NbRu2Al (Fm-3m), neutral Nb on the Ru site, 32-atom supercell, referenced to the pure elements / WC (remark: doubtful: it includes the strain energy of another functional's geometry) / formation energy E_f: 2.10 eV
ordered Mg0.5Zn0.5Se(10-10) (P63mc), 10.8 Å thick layer / PBE0@PBE / ionization potential: 6.86 eV
InSb-I(1 1 0), 14.1 Å thick layer / DFT-PBEsol (remark: doubtful: it includes the strain energy of another functional's geometry) / E_surf: 0.43 J m-2
TiSn2S4Se2 (Cm), Cl dopant on a Se site (next to 1 Sn and 2 Ti), 16.7% Cl-doped / r2SCAN+rVV10 / calculated largest eigenvalue gap in the neighborhood of the Fermi level: 0.489 eV / calculated highest occupied to lowest unoccupied eigenvalue gap: 0.000 eV
Pd4Ni2Sn3 (Amm2) / DFT (r2SCAN) / electronic DOS in a window of about ±0.4 eV centered on the Fermi energy: 0.330 states/eV per atom
Mg4ZnO5 (Immm) / PBE+D4+U (remark: doubtful) / direction-averaged hole mass m_h (harmonic mean): 2.708 m0
C2As2Te, sheet / DFT-PBE / electronic DOS in a window of about ±0.4 eV centered on the Fermi energy: 0.231 states/eV per atom
calcite-type GaBO3, neutral vacancy on the B sublattice, 40-atom supercell, referenced to the pure elements / DFT-PBE (remark: doubtful: it includes the strain energy of another functional's geometry) / formation energy E_f: 9.95 eV
ordered Si0.5Ge0.5(1 0 0) (Iba2), film thickness: 6.8 Å, termination: H / DFT (r2SCAN) / calculated bandgap: 0.93 eV; vs experiment: Si0.5Ge0.5 (alloy, amorphous): optical gap 1.45 eV (film, hydrogenated a-Si,Ge:H, about 50 at.% Ge, glow discharge, Tauc plot)
Fe2CoPt2Ni3 (C2/m) / MACE-MPA-0 (machine-learned potential) / bulk modulus: 210 GPa
Hf3SnSe8 (P-3m1), sheet, layer number N = 1 / PBE+D3(BJ) / cleaving energy: 0.39 J m-2
FeAg3 (Pm-3m) / DFT (r2SCAN) (remark: not the ground state) / magnetic moment: 0.78 μB per atom
ordered Sn0.25Si0.25Ge0.5 (Pm), Co dopant on a Si site (site 1 of 3), on 1 of 6 sublattice sites / DFT-PBE / substitutional energy: 1.06 eV
AlGaP2O8 (C2) / DFT-PBEsol / cell volume per atom: 14.7 Å³ per atom
ordered MgAl0.5In0.5 (P2/m), neutral Al on the Mg site (next to 4 Al, 2 In and 6 Mg), 32-atom supercell, referenced to the pure elements / PET-OMat-S (machine-learned potential) / formation energy E_f: 0.23 eV
MoP2(0 1 0) (Cmc21), 5.6 Å thick layer / revPBE / WF: 4.82 eV